First-principles data

| formula | system | method | remark | result |
|---|---|---|---|---|
| amorphous oxide with a metal composition of In:Ga:Zn = 3:1:1 | In atom (bonded to 6 O; 3.42 Å from the defect) at an O vacancy (charge +2; the missing O was bonded to 1 In, 1 Ga and 1 Zn; nearest metals In at 2.1 Å, Ga at 2.1 Å, Zn at 2.4 Å, In at 3.2 Å and Ga at 3.3 Å) | HSE06 on r²SCAN geometries | such values missed their lab check, which had only other elements; a learned potential made the glass; the sign means little, as η is near 1 | C_Q(¹¹⁵In) 150 MHz |
| amorphous oxide with a metal composition of In:Ga:Zn = 3:2:1 | In atom (bonded to 6 O at 2.11 to 2.44 Å), quenched structure 5, no defects | r²SCAN with semicore states | such values missed their lab check, which had only other elements; a learned potential made the glass | C_Q(¹¹⁵In) 230 MHz |
| amorphous oxide with a metal composition of In:Ga:Zn = 5:1:6 | In atom (bonded to 6 O; 3.80 Å from the defect) at an O vacancy with one H 3.2 Å away (charge -1; as H on metal; the missing O was bonded to 1 In, 1 Ga and 1 Zn; the metals nearest to the vacant site are In at 1.7 Å, In at 2.0 Å, In at 2.3 Å, Zn at 2.3 Å and Zn at 3.7 Å) | r2SCAN | such values missed their lab check, which had only other elements; a learned potential made the glass; the structure isn't a minimum in HSE06; metals trap two of the electrons, and in HSE06 such forms are almost never as stable as charge +1; the sign means little, as η is near 1 | C_Q(¹¹⁵In) 116 MHz; quadrupolar asymmetry parameter ηQ 0.98 |
| amorphous In-Zn oxide (In:Zn = 5:1) | In atom (bonded to 6 O at 2.16 to 2.24 Å), defect-free, quenched sample 7 | LAK on r²SCAN geometries | such values missed their lab check, which had only other elements; a learned potential made the glass | C_Q(¹¹⁵In) -129 MHz |
| amorphous oxide with a metal composition of In:Ga:Zn = 5:1:3 | In atom (bonded to 5 O at 2.05 to 2.41 Å), quenched structure 6, no defects | r²SCAN with semicore states | such values missed their lab check, which had only other elements; a learned potential made the glass | C_Q(¹¹⁵In) -254 MHz |
| amorphous In-Zn oxide (In:Zn = 2:1) | In atom (bonded to 6 O and 1 H; to 6 O without the defect; 2.06 Å from the defect) at an O vacancy with one H 2.7 Å away (charge -1; as H on metal; the missing O was bonded to 3 In and 1 Zn; the metals nearest to the vacant site are In at 1.5 Å, In at 2.1 Å, Zn at 2.2 Å, In at 2.4 Å and In at 3.7 Å) | r2SCAN | such values missed their lab check, which had only other elements; a learned potential made the glass; it may ionize in a larger cell; metals trap two of the electrons, and in HSE06 such forms are almost never as stable as charge +1 | C_Q(¹¹⁵In) -168 MHz; quadrupolar asymmetry parameter ηQ 0.73 |
| amorphous oxide with a metal composition of In:Ga:Zn = 2:3:1 | In atom (bonded to 5 O and 1 H; to 5 O without the defect; 2.00 Å from the defect) at an O vacancy with one H 5.5 Å away (charge +1; as H on metal; the missing O was bonded to 1 In and 2 Ga; the metals nearest to the vacant site are Ga at 1.8 Å, Ga at 2.1 Å, In at 2.3 Å, Ga at 2.8 Å and Ga at 3.3 Å) | HSE06 on r²SCAN geometries | such values missed their lab check, which had only other elements; a learned potential made the glass | C_Q(¹¹⁵In) 90 MHz |
| amorphous ternary oxide containing indium and zinc in a mole ratio of 1 to 2 | In atom (with a share of the trapped electrons; neighbours O at 2.11, 2.25 and 2.30 Å; nearest metal Zn at 2.88 Å; 2.44 Å from the defect) at interstitial H (charge -1; as a hydroxyl; nearest metals Zn at 2.3 Å, In at 2.4 Å, Zn at 2.5 Å, Zn at 2.6 Å and In at 3.1 Å) | r2SCAN | such values missed their lab check, which had only other elements; a learned potential made the glass; it may ionize in a larger cell; metals trap two of the electrons, and in HSE06 such forms are almost never as stable as charge +1; includes a lasting rearrangement of the glass | C_Q(¹¹⁵In) -265 MHz; quadrupolar asymmetry parameter ηQ 0.58 |
| amorphous ternary oxide containing indium and gallium in a mole ratio of 1 to 1 | In atom (with a share of the trapped electrons; neighbours O at 2.11, 2.12, 2.25 and 2.26 Å; nearest metal Ga at 2.67 Å; 3.15 Å from the defect) at interstitial H (charge -1; as a hydroxyl; nearest metals Ga at 2.3 Å, Ga at 2.5 Å, In at 2.5 Å, In at 3.2 Å and In at 3.2 Å) | r2SCAN | such values missed their lab check, which had only other elements; a learned potential made the glass; metals trap two of the electrons, and in HSE06 such forms are almost never as stable as charge +1; includes a lasting rearrangement of the glass | C_Q(¹¹⁵In) 337 MHz; quadrupolar asymmetry parameter ηQ 0.28 |
| amorphous ternary oxide containing indium and gallium in a mole ratio of 1 to 2 | In atom (bonded to 6 O; to 5 O without the defect; 3.89 Å from the defect) at an O vacancy (charge +2; the missing O was bonded to 3 In and 1 Ga; nearest metals In at 2.3 Å, In at 2.3 Å, Ga at 2.5 Å, In at 2.9 Å and Ga at 3.6 Å) | HSE06 on r²SCAN geometries | such values missed their lab check, which had only other elements; a learned potential made the glass; includes a lasting rearrangement of the glass | C_Q(¹¹⁵In) 229 MHz |
| amorphous ternary oxide containing indium and gallium in a mole ratio of 1 to 5 | In atom (bonded to 6 O at 2.11 to 2.23 Å), quenched structure 3, no defects | r²SCAN with semicore states | such values missed their lab check, which had only other elements; a learned potential made the glass | C_Q(¹¹⁵In) -79 MHz |
| amorphous In-Ga-Zn oxide (In:Ga:Zn = 10:1:1) | In atom (bonded to 6 O; 3.85 Å from the defect) (the higher in coupling of 2 such) at an O vacancy (charge +2; the missing O was bonded to 2 In and 1 Zn; nearest metals Zn at 1.7 Å, In at 2.5 Å, In at 2.6 Å, In at 3.4 Å and In at 3.5 Å) | r2SCAN | such values missed their lab check, which had only other elements; a learned potential made the glass | C_Q(¹¹⁵In) 213 MHz; quadrupolar asymmetry parameter ηQ 0.70 |
| amorphous In-Ga-Zn oxide (In:Ga:Zn = 4:1:1) | In atom (with a share of the trapped electrons; neighbours O at 2.05, 2.12 and 2.18 Å; nearest metal In at 2.81 Å; 3.8 Å from the defect) at interstitial H (charge -1; as a hydroxyl; nearest metals In at 2.6 Å, In at 2.6 Å, In at 2.7 Å, Ga at 3.1 Å and In at 3.1 Å) | r2SCAN | such values missed their lab check, which had only other elements; a learned potential made the glass; metals trap two of the electrons, and in HSE06 such forms are almost never as stable as charge +1; includes a lasting rearrangement of the glass | C_Q(¹¹⁵In) -277 MHz; quadrupolar asymmetry parameter ηQ 0.65 |
| amorphous ternary oxide containing indium and gallium in a mole ratio of 3 to 1 | In atom (bonded to 5 O; 3.11 Å from the defect) at an O vacancy (charge +2; the missing O was bonded to 3 In and 1 Ga; nearest metals Ga at 2.0 Å, In at 2.3 Å, In at 2.7 Å, In at 2.8 Å and In at 3.1 Å) | r2SCAN | such values missed their lab check, which had only other elements; a learned potential made the glass | C_Q(¹¹⁵In) 262 MHz; quadrupolar asymmetry parameter ηQ 0.50 |
| amorphous oxide with a metal composition of In:Ga:Zn = 2:1:3 | In atom (bonded to 5 O at 2.09 to 2.32 Å), quenched structure 3, no defects | LAK on r²SCAN geometries | such values missed their lab check, which had only other elements; a learned potential made the glass | C_Q(¹¹⁵In) -167 MHz |
| amorphous ternary oxide containing indium and gallium in a mole ratio of 2 to 1 | In atom (bonded to 6 O; 3.06 Å from the defect) at interstitial H (charge -1; as a hydroxyl; nearest metals In at 2.4 Å, Ga at 2.4 Å, In at 2.6 Å, In at 2.6 Å and In at 3.1 Å) | r2SCAN | such values missed their lab check, which had only other elements; a learned potential made the glass; metals trap two of the electrons, and in HSE06 such forms are almost never as stable as charge +1; includes a lasting rearrangement of the glass | C_Q(¹¹⁵In) 135 MHz; quadrupolar asymmetry parameter ηQ 0.72 |
| amorphous InGaZnO4 quenched at 3 K/ps | In atom (with a share of the trapped electrons; neighbours O at 2.07, 2.14, 2.20, 2.28 and 2.43 Å; nearest metal In at 2.85 Å; 1.89 Å from the defect) at an O vacancy with one H 2.9 Å away (charge -1; as H on metal; the missing O was bonded to 3 In; the metals nearest to the vacant site are In at 1.9 Å, In at 1.9 Å, In at 2.0 Å, Zn at 2.9 Å and Ga at 3.5 Å) | HSE06 on r²SCAN geometries | such values missed their lab check, which had only other elements; a learned potential made the glass; metals trap two of the electrons, and in HSE06 such forms are almost never as stable as charge +1; includes a lasting rearrangement of the glass; the sign means little, as η is near 1 | C_Q(¹¹⁵In) 125 MHz; quadrupolar asymmetry parameter ηQ 0.97 |
| amorphous ternary oxide containing indium and zinc in a mole ratio of 1 to 1 | In atom (bonded to 5 O; to 6 O without the defect; 2.79 Å from the defect) at an O vacancy holding one H (charge +1; as H on metal; the missing O was bonded to 3 In and 1 Zn; nearest metals Zn at 1.8 Å, In at 2.2 Å, In at 2.3 Å, In at 2.8 Å and In at 2.9 Å) | LAK on r²SCAN geometries | such values missed their lab check, which had only other elements; a learned potential made the glass | C_Q(¹¹⁵In) 172 MHz |
| amorphous ternary oxide containing indium and zinc in a mole ratio of 1 to 3 | In atom (neighbours O at 2.07, 2.22, 2.27, 2.27 and 2.37 Å; H at 1.73 Å; nearest metal Zn at 2.90 Å; 1.73 Å from the defect) at an O vacancy with one H 3.4 Å away (charge -1; as H on metal; the missing O was bonded to 3 In and 1 Zn; the metals nearest to the vacant site are In at 1.7 Å, Zn at 2.0 Å, Zn at 2.2 Å, Zn at 2.7 Å and Zn at 3.0 Å) | HSE06 on r²SCAN geometries | such values missed their lab check, which had only other elements; a learned potential made the glass; it may ionize in a larger cell; metals trap two of the electrons, and in HSE06 such forms are almost never as stable as charge +1 | C_Q(¹¹⁵In) -441 MHz; quadrupolar asymmetry parameter ηQ 0.07 |
| non-crystalline In2O3 | In atom (neighbours O at 2.11, 2.12, 2.12 and 2.13 Å; H at 2.05 Å; nearest metal In at 3.27 Å; 2.05 Å from the defect) at interstitial H (charge -1; as H on metal; nearest metals In at 2.0 Å, In at 2.1 Å, In at 2.4 Å, In at 2.8 Å and In at 3.3 Å) | r2SCAN | such values missed their lab check, which had only other elements; a learned potential made the glass; usually not the lowest form at this charge | C_Q(¹¹⁵In) 292 MHz; quadrupolar asymmetry parameter ηQ 0.28 |
| amorphous In-Ga-Zn oxide (In:Ga:Zn = 2:1:1) | In atom (bonded to 6 O at 2.14 to 2.28 Å), defect-free, quenched sample 8 | r²SCAN with semicore states | such values missed their lab check, which had only other elements; a learned potential made the glass | C_Q(¹¹⁵In) -157 MHz |